DFT results

rev-vdW-DF2 run on CuAgB₂C₂ (space group P3̄m1) finished: a = 2.738 Å, ρ_calc = 6.087 g cm⁻³, nearest-neighbor distance averaged over all atoms = 1.914 Å